According to BEEF-vdW, an AsGa4InSb4(100) slab (Imm2) (6.5 Å film) has an electron affinity (EA) of 4.66 eV.